Computed values

compound & space group & functional & remark & alloy formation enthalpy from the P2/m parent compounds PbSnSeTe and PbZnSeTe [meV atom⁻¹] \\
\hline
Pb₄Zn₃SnSe₄Te₄ & #12 & MACE-MPA-0 (machine-learned potential) & doubtful: the cell and its end members may not have kept one structure & 14.46 \\